DFT results

According to r2SCAN, tetragonal La$_{2}$RuRh$_{3}$Sb$_{4}$ [P$\bar{4}$m2] has an interband ε2 (0.5 eV) of 48, an interband ε2 (0.75 eV) of 30, an interband ε2 (1 eV) of 25, an interband ε2 (1.25 eV) of 24, an interband ε2 (1.5 eV) of 18 and an interband ε2 (2 eV) of 16.
At the r2SCAN level, Sc3N2S [P63/mmc] shows an interband ε2 (0.5 eV) of 0.00, an interband ε2 (0.75 eV) of 0.96, an interband ε2 (1 eV) of 8.3, an interband ε2 (1.25 eV) of 19, an interband ε2 (1.5 eV) of 16 and an interband ε2 (2 eV) of 3.4.
According to r2SCAN, cubic Ba$_{4}$Pa$_{3}$VO$_{12}$ [Im$\bar{3}$m] has an interband ε2 (0.5 eV) of 0.08, an interband ε2 (0.75 eV) of 0.28, an interband ε2 (1 eV) of 0.29, an interband ε2 (1.25 eV) of 0.04, an interband ε2 (1.5 eV) of 0.53 and an interband ε2 (2 eV) of 2.2.
At the r2SCAN level, AuInSn [Pnma] shows an interband ε2 (3 eV) of 13 and an interband ε2 (5 eV) of 3.7.
According to r2SCAN, orthorhombic Ti$_{3}$RhC [Cmcm] has an interband ε2 (3 eV) of 17 and an interband ε2 (5 eV) of 9.6.
At the r2SCAN level, rhombohedral MnIr$_{2}$Ga$_{4}$ [R$\bar{3}$m] shows an interband ε2 (3 eV) of 11 and an interband ε2 (5 eV) of 8.3.
According to r2SCAN, V8GaC4 [C2/m] has an interband ε2 (0.5 eV) of 63, an interband ε2 (0.75 eV) of 49, an interband ε2 (1 eV) of 41, an interband ε2 (1.25 eV) of 38, an interband ε2 (1.5 eV) of 30 and an interband ε2 (2 eV) of 22.
At the r2SCAN level, orthorhombic Y$_{3}$Pd$_{3}$InAl$_{2}$ [Amm2] shows an interband ε2 (0.5 eV) of 49, an interband ε2 (0.75 eV) of 35, an interband ε2 (1 eV) of 28, an interband ε2 (1.25 eV) of 27, an interband ε2 (1.5 eV) of 15 and an interband ε2 (2 eV) of 14.
At the r2SCAN level, PdRhO2 [R-3m] shows an interband ε2 (0.5 eV) of 0.01, an interband ε2 (0.75 eV) of 1.2, an interband ε2 (1 eV) of 5.3, an interband ε2 (1.25 eV) of 11, an interband ε2 (1.5 eV) of 17 and an interband ε2 (2 eV) of 10.
According to r2SCAN, tetragonal CrRh$_{2}$Ir [P4/mmm] has an interband ε2 (3 eV) of 17 and an interband ε2 (5 eV) of 6.4.
At the r2SCAN level, hexagonal Pd$_{6}$Sb$_{2}$As [P$\bar{6}$2m] shows an interband ε2 (0.5 eV) of 51, an interband ε2 (0.75 eV) of 29, an interband ε2 (1 eV) of 23, an interband ε2 (1.25 eV) of 19, an interband ε2 (1.5 eV) of 20 and an interband ε2 (2 eV) of 18.
According to r2SCAN, rhombohedral InSnO$_{2}$ [R$\bar{3}$m] has an interband ε2 (3 eV) of 2.3 and an interband ε2 (5 eV) of 3.2.